First-principles data

We ran HSE06 on an As_S center in Ag2HgGeSTe3 in Cm (1 in 4) and found that its energy of substitution is 1.28 eV.